{"formula": "monoclinic KCd3Cl7·4H2O", "sg": "P2_1/m", "xc": "r2SCAN+rVV10", "electron band mass [m_e]": 0.44}